Computed values

| Formula | Space group | Functional | Remark | Formation energy per atom [eV/atom] |
|---|---|---|---|---|
| cubic Ba2TlNbO6 | #225 | r²SCAN | - | -2.6 |
| tetragonal HfIr2Cu | #123 | HSE06 | - | -0.7 |
| BaSWO6 | P3 | HSE06 | - | -2.1 |
| rhombohedral Ge4SnTe5 | #166 | LDA | doubtful: it includes the strain energy of another functional's geometry | -0.1 |
| tetragonal K2Mg2AsSb | #99 | N12 | - | -0.5 |
| trigonal Hf2SnNbSe8 | #156 | vdW-DF-cx | doubtful: it includes the strain energy of another functional's geometry | -0.9 |
| trigonal Ga5AlN2Sb4 | #156 | LAK | doubtful: it includes the strain energy of another functional's geometry | 0.1 |
| tetragonal Rb2CaMgAs2 | #115 | PET-OMat-S (machine-learned potential) | - | -0.7 |
| orthorhombic Zr4IrCu | #65 | r²SCAN | - | -0.4 |
| triclinic Ag2AlGaS2Te2 | #1 | r2SCAN+D3(BJ)+SOC | - | -0.6 |
| Mg2SiGeBi4 | I-4 | r²SCAN | - | 0.1 |
| cubic CaHfIrAl | #216 | r²SCAN | - | -0.5 |
| monoclinic Na2TlInBr4 | #10 | LDA | - | -1.3 |
| orthorhombic V2CuRuNi2Ga2 | #21 | r²SCAN | - | -0.3 |
| hexagonal BaPtCu4 | #187 | TM | - | -0.1 |
| rhombohedral KLaCs2I6 | #146 | PBEsol | - | -1.7 |
| monoclinic Ge3Sn | #12 | r2SCAN+D3(BJ) | doubtful: it includes the strain energy of another functional's geometry | 0.0 |
| rhombohedral Ca2Co3Au | #166 | WC | - | -0.1 |
| orthorhombic TiNbRu3Al | #38 | r²SCAN | - | -0.7 |
| tetragonal MgZnCuInS4 | #82 | PBEsol | - | -0.8 |
| rhombohedral Ba2Cd3Ag | #166 | TPSS | doubtful: it includes the strain energy of another functional's geometry | -0.2 |
| tetragonal Al2S2Te | #109 | HSE06 | - | -1.0 |
| trigonal Al6As5N | #157 | LAK | doubtful: it includes the strain energy of another functional's geometry | -0.6 |
| Al3PSb2 | P3m1 | HSE06 | doubtful: it includes the strain energy of another functional's geometry | -0.4 |
| tetragonal AgBSe2 | #122 | r²SCAN | - | -0.1 |
| monoclinic Ag3InGa2S6 | #12 | PBEsol | doubtful: it relaxed to a cell whose proportions differ from the given one's by over 8% | -0.4 |
| Pt4Al7Sn | P-43m | TPSS | doubtful: it includes the strain energy of another functional's geometry | -0.7 |
| tetragonal Zr2AuZn | #123 | AM05 | - | -0.4 |
| GaAlSSe2 | Cc | HSE06 | - | -0.9 |
| rhombohedral Zn2SeTe | #160 | SCAN | doubtful: it includes the strain energy of another functional's geometry | -0.6 |
| cubic Zr2MoRh | #225 | r²SCAN | - | -0.5 |
| CsScSe2 | R3m | LDA | doubtful: it includes the strain energy of another functional's geometry | -1.6 |